formula & space group & system & theory & remark & substitution energy E_sub [eV] \\
\hline
Mo5B3 & Fmmm, no. 69 & Ga_B (10-fold site), 1-in-12 replacement & GGA-PBEsol & - & 0.73 \\
MgAuIn & F-43m & Cd substituting for In, 1 in 16 & r2SCAN+D3(BJ) & doubtful & 0.35 \\
hexagonal Sb2Te & P-3m1 & I substituting for Te (6-fold site), 1 in 12 & DFT-LDA & doubtful: it includes the strain energy of another functional's geometry & -0.16 \\
orthorhombic LaTaO4 & - & Au_Ta, 1-in-4 replacement & GGA-PBEsol & - & 11.12 \\
AgAlSiS4 & I-4 & Zn substituting for Al, 1 in 5 & SevenNet-0 (machine-learned potential) & - & 1.36 \\
Mg6IrZn & I4/mmm, no. 139 & Sn_Zn, 1-in-9 replacement & SevenNet-l3i5 (machine-learned potential) & doubtful: it relaxed to a cell whose proportions differ from the given one's by over 8% & 0.12 \\
MgAu6Ag & P-6m2 & Cd substituting for Au (site 2 of 2), 1 in 18 & optB86b-vdW & doubtful: it includes the strain energy of another functional's geometry & -0.05 \\
Ta3B2 & P4/mbm, no. 127 & O_B, 1-in-12 replacement & GGA-PBEsol & - & 0.09 \\
Mo3SnS6Se2 & P3m1, no. 156 & Ge_Sn, 1-in-4 replacement & vdW-DF2 & doubtful: it includes the strain energy of another functional's geometry & -0.76 \\
wolframite InNbO4 & - & As_Nb, 1-in-4 replacement & HSE & doubtful: it includes the strain energy of another functional's geometry & 6.04 \\
PdTl2Br2Cl4 & I4/mmm, no. 139 & Zn_Tl, 1-in-8 replacement & WC & - & 0.94 \\
Ti3Ni4 & R-3, no. 148 & Pt_Ni (8-fold site), 1-in-16 replacement & HSE & - & -0.99 \\
stannite-type Cu2ZnGeTe4 & - & Ti_Zn, 1-in-4 replacement & vdW-DF2 & doubtful: it includes the strain energy of another functional's geometry & -0.33 \\
PtAg3 & Pm-3m & Bi substituting for Ag, 1 in 24 & r²SCAN & - & 0.00 \\
TaMoAs2 & P-3m1 & Nb substituting for Mo, 1 in 9 & PET-OMat-S (machine-learned potential) & - & -0.89 \\
Zr2PdAl3 & R-3m, no. 166 & Ta_Zr, 1-in-8 replacement & r²SCAN & - & 0.81 \\